A (0001)-oriented film of Au2Ga2In (thickness ≈ 13 Å, indices referred to the ordered cell) was studied in LDA, where its density of states within about 0.2 eV of the Fermi level equals 0.355 states/eV per atom. Within PBEsol, BaFNSr (R3m, no. 160) is found to have a lowest optical phonon at the zone centre (negative if imaginary) of 81.28 cm⁻¹.